Li2CsF3 in Immm, orthorhombic, with the lattice vectors of RbLi2F3 by DFT (PBEsol) -> static dielectric constant κ 7.8
Be6S5O in P31m, trigonal, (0001) in-plane biaxial strain of +0.8% by r2SCAN+D3(BJ) -> static dielectric constant κ 7.7
ScAl4Sb2P3 in P1 by r2SCAN meta-GGA -> static dielectric constant κ 11.8
ordered ZnS0.6Se0.4 in I-4m2, tetragonal by r2SCAN meta-GGA -> static dielectric constant κ 8.9
Sr4B2O6BrCl in P3m1, on the lattice of Ba4B2O6BrCl by r2SCAN meta-GGA -> static dielectric constant κ 13.9
Ba4P2ClBr in P2/m by r2SCAN meta-GGA -> static dielectric constant κ 14.1
rocksalt SrO in Fm-3m, cubic by r2SCAN+D4 -> static dielectric constant κ 16.7; vs observed: static permittivity = 13.3 (cubic)
TaBiCa2O6 in R-3, rhombohedral by r2SCAN+D3(BJ)-ATM -> static dielectric constant κ 95.1
ordered Mg0.2Zn0.8Se in I-4m2, tetragonal by r2SCAN+D4 -> static dielectric constant κ 8.8
Pb2SrCs2Se4 in C2/m, monoclinic, (001) in-plane biaxial strain of -1.5% by r2SCAN meta-GGA -> static dielectric constant κ 11.0
TiAg2BaF8 in P2/m, monoclinic, 4 GPa by DFT (PBEsol) -> static dielectric constant κ 10.2
LaSeO3F in P-1, triclinic, uniaxial ε_[001] = -4.5%, ε⊥ = 0 by DFT (PBEsol) -> static dielectric constant κ 9.1
ordered LiMg0.5Zn0.5H3 in R3, rhombohedral, 6 GPa by N12 -> static dielectric constant κ 12.6
HfAg3F7 in Cm, monoclinic by DFT (PBEsol) -> static dielectric constant κ 13.1
InBa2KBr6 in R3, rhombohedral by DFT (PBEsol) -> static dielectric constant κ 8.0
CdSrOTe in P63mc, hexagonal, with the lattice vectors of SrZnOTe by r2SCAN+D3(BJ)-ATM -> static dielectric constant κ 9.9